* SnS-structured monolayer SnSiSSe with Si and S uppermost and Sn and Se lowermost, uniform polarization reversal at fixed lattice, s is the path length over all atoms: r2SCAN+rVV10 (remark: not checked against measurements; the gap closes away from the polar form, so it's sensitive to the k-mesh) ΔE at s = 2.35 Å relative to the starting configuration 498.3 meV per 4-atom cell, ΔE at s = 2.68 Å relative to the starting configuration 196.7 meV per 4-atom cell, ΔE at s = 3.03 Å relative to the starting configuration 0.0 meV per 4-atom cell